DFT results

Compound; Space group; Theory; Remark; E_f [eV atom⁻¹]
CoAuTe4; P21/c; DFT-r2SCAN; doubtful: it includes the strain energy of another functional's geometry; -0.05
orthorhombic ordered Ta0.5Nb0.5N; Pmm2, #25; MACE-MPA-0 (machine-learned potential); -; -1.09